Computed values

monoclinic-phase ZrO2(-111) with no adsorbates, reaction Hf(NEtMe)4 → Hf(NEtMe)3* + NEtMe* (dissociative adsorption), in-plane supercell area 1.33 nm²
functional: RPBE//r2SCAN+rVV10
remark: r2SCAN+rVV10 missed its lab check on barriers; a lower path may exist; a more strongly bound state lies off this path; crowded by its periodic images
activation barrier from the adsorbed state: 0.72 eV
E_a,overall (largest energy increase from any state to a later one): 1.34 eV

Sr-site-substituted SrZrO3 in the perovskite structure (6 Ba per 8 f.u.), unstressed P21/m structure, one quasi-random configuration, a ≤ b ≤ c in pseudocubic notation
functional: PBEsol on r2SCAN+rVV10 geometries
remark: this method missed its lab check; its symmetry isn't settled
ε_∞ along a: 4.86
optical dielectric constant along the b axis: 4.86
clamped-ion dielectric constant in the c direction: 4.93

SiC (polytype 3C, space group F-43m, dopant Te, Si-site dopant occupancy 3.7%, concentration 1.8×10²¹ cm⁻³), periodic doping, neutral charge state, lattice vectors held at pristine r2SCAN values, -43m symmetry at the dopant, SOC off
functional: LAK on r2SCAN geometries
remark: not checked against measurements; another form is close in energy, and other methods may prefer it; the Fermi level is uncertain
E_F − E_C: 1.004 eV

TiH2F → TiH2 + F (gas phase)
functional: CCSD(T)//ωB97X-D3(BJ)
remark: not checked against measurements
bond dissociation energy at 0 K: 6.49 eV

reaction iPr-amd* → CH3CH(CH2)NC(CH3)NCH(CH3)CH3* + H* on Co/Si-terminated CoSi(100), iPr-amd: N,N'-diisopropylacetamidinate
functional: rev-vdW-DF2
TS C···H distance (bond cleavage): 1.64 Å
imaginary frequency of the transition state (magnitude, rigid slab): 561 1/cm
q_Bader(ads) at the TS: -1.00 e
ΔZPE‡ (forward): -0.14 eV

clean Si0.75Ge0.25(001)-(2×1) at the in-plane lattice constant of Si (−1.0% strain), reaction PH3(g) → PH2* + H* (dissociative adsorption; PH2 goes to the Si atom and H to the Ge atom) at the two atoms of one dimer (bare Si and bare Ge), in-plane supercell area 2.36 nm²
functional: r2SCAN+rVV10
remark: one random arrangement of the alloy
ZPE shift of the forward reaction barrier, from the adsorbed state: -0.11 eV
zero-point energy correction to the transition-state energy relative to the separated reactants: -0.01 eV
ZPE shift of the initial-state adsorption energy (before reaction): 0.10 eV
zero-point energy correction to the reaction energy from the separated reactants to the product: 0.05 eV

2H-WSe2 (#194), C_W
functional: DD-RSH-CAM
nearest-neighbour C–Se distance, charge state -2: 1.96 Å
off-center distance of the C dopant, charge state -2: 1.52 Å

V_O+2H complex in a-InGaO (In:Ga = 3:1), site mean
functional: HSE
remark: a learned potential made the glass; not checked against measurements; in r2SCAN it would probably ionise first at some sites
ΔE‡ of the lowest-barrier H hop among metals, defect charge 0: 0.79 eV

BCl3 on bare alpha-Al2O3(0001), molecularly adsorbed at 0.73 per nm²
functional: rev-vdW-DF2//r2SCAN+rVV10
remark: not checked against measurements; at best metastable, as a reacted form is lower in r2SCAN+rVV10; a bond of the surface opens
adsorption energy E_ads (negative = exothermic): -1.94 eV

Ru (P63/mmc), slip by 1/3[-1-123] on (11-22)
functional: r²SCAN
length of the slip vector, b: 5.048 Å

amorphous In-Ga-Zn-O (In:Ga:Zn = 3:2:1), O atom (bonded to 4 In at 2.13 to 2.29 Å), no defects, quench #2
functional: LAK on r2SCAN geometries
remark: such values missed their lab check; a learned potential made the glass
¹⁷O C_Q: 2.84 MHz

zinc-blende Ge0.5Si0.5, Bi_Ge, optimal growth conditions for doping, Bi at 0 eV and Ge at 0 eV on a chemical-potential scale where the pure elements are 0
functional: r2SCAN with HSE06 band edges
remark: not checked against measurements
defect formation energy at the valence band maximum (q = +1): 0.99 eV
defect formation energy at the valence band maximum (q = -1): 3.42 eV
formation energy with the Fermi level at midgap: 1.54 eV

R3m-phase InGaZnO4 doped on the In site at Nb/(Nb + In) = 11.1 at.% (1.4×10²¹ Nb atoms/cm³), Ga and Zn ordered into separate layers, periodic C_1h impurity centers in the neutral charge state, lattice vectors from r2SCAN before doping, SOC off
functional: r²SCAN
remark: not checked against measurements; another form is close in energy, and other methods may prefer it; the mass is rough, as the band is strongly mixed
zone-folding-corrected Fermi velocity ratio v_F(doped)/v_F(undoped band): 0.79

CH3O adsorbed on Ir(111) already carrying 7.8 Cl adatoms per square nanometre, slab cell with a surface area of 1.03 nm²
functional: RPBE//rev-vdW-DF2
remark: the same calculation in rev-vdW-DF2 missed its lab check on clean surfaces; the layer rearranges into a higher form than its reference, and a lower one may exist; the search may have missed a lower arrangement of the layer
reaction energy to form it from the gases CH4, H2O and H2: 2.79 eV
coverage-induced change in adsorption energy from the clean surface (positive if weaker): 0.80 eV

germanium interstitial in amorphous SiO2, defect charge +1, E_F at mid-gap, mean over cells (lowest-energy site in each)
functional: HSE06 on r2SCAN geometries
remark: not checked against measurements; a learned potential made the glass
solution energy relative to a free Ge atom: -1.04 eV

hexagonal La2O3 (P-3m1), Ti migration by the vacancy mechanism, path: the lowest for long-range travel within one plane, on La's site, paired with a vacancy of La, charge -2
functional: r²SCAN
remark: not checked against measurements
diffusion barrier at -1.5% volume change under isotropic (hydrostatic) strain: 2.170 eV
diffusion barrier at +1.5% volume change under isotropic (hydrostatic) strain: 1.828 eV
E_m at -2% biaxial (001) in-plane strain: 2.204 eV
E_m at +2% biaxial (001) in-plane strain: 1.719 eV
activation energy for migration in the most favorable orientation, uniaxially stressed along [100] to -1% strain: 1.876 eV
activation energy for migration in the most favorable orientation, uniaxially stressed along [100] to +1% strain: 1.890 eV